First-principles data

Formula; Symmetry; System; Functional; Remark; Result
Cd8S3Se3Te2; Pm; neutral Se vacancy (site 1 of 2), 32-atom cell; vdW-DF2; -; "calculated largest spacing between adjacent energy levels near the Fermi level 0.949 eV; calculated energy gap between occupied and unoccupied states 0.949 eV"
Ti3TaMo8 intermetallic; No. 71; -; DFT (PBEsol); without LO-TO splitting; maximum zone-center phonon frequency (no LO-TO splitting) 266 1/cm
rubidium potassium gold phosphide (RbK3Au2P2); No. 6; Cs(K) (site 2 of 3), 1 in 12; r2SCAN meta-GGA; -; "calculated largest spacing between adjacent energy levels near the Fermi level 1.104 eV; calculated energy gap between occupied and unoccupied states 1.104 eV"
rubidium potassium palladium carbide (RbKPdC2); No. 156; N(C) (site 2 of 2), 1 in 12; HSE06 hybrid DFT; -; "calculated largest spacing between adjacent energy levels near the Fermi level 2.081 eV; calculated energy gap between occupied and unoccupied states 0.000 eV"
SnGeSTe; No. 6; two-dimensional crystal, 2 layers; rVV10; -; cleaving energy 0.62 J m-2
magnesium platinum aluminum germanide (Mg3PtAl3Ge2); No. 189; Sb(Ge), 1 in 6; r2SCAN meta-GGA; -; substitutional energy 0.10 eV
Ca2ZnNAs; No. 123; -; DFT (PBEsol); -; "C33 175.1 GPa; C44 57.05 GPa; Poisson's ratio (Voigt–Reuss–Hill average) 0.211"
Sr2TeH2; I4/mmm; I substituting for Te, 1 in 9; HSE06 hybrid DFT; -; "calculated largest spacing between adjacent energy levels near the Fermi level 2.279 eV; calculated energy gap between occupied and unoccupied states 0.000 eV"
HfSTe; No. 164; Sb(Te), 1 in 8; r2SCAN meta-GGA; doubtful: it includes the strain energy of another functional's geometry; substitutional energy 1.46 eV
YSnSe2O; No. 129; -; rVV10; -; D(E) averaged from about 0.4 eV below to about 0.4 eV above EF 0.228 states/eV per atom
FeNi5Ga2 intermetallic; No. 139; (100) face, 3.7 Å film; r2SCAN meta-GGA; -; calculated VBM–CBM gap 0.00 eV
SnGe2STe2; No. 156; Al(Ge) (next to 3 S and 3 Te), 1 in 8; DFT (PBEsol); -; substitutional energy -0.30 eV